trigonal MgCdSTe (#156), (0001) biaxial strain, ε∥ = +3%, ε⊥ = 0 | PBE | energy relative to the unstrained cell: 13.73 meV/atom | mean in-plane stress, positive in tension: 2.457 GPa
FeBi2SnO6 (Cm) | r2SCAN+rVV10 (remark: not the ground state; doubtful: it includes the strain energy of another functional's geometry) | formation energy: -1.42 eV per atom